We ran r2SCAN+U on Na4Ni3F12 (R-3) and found that its density is 3.65 g/cm³ and its energy above competing phases is 29 meV/atom.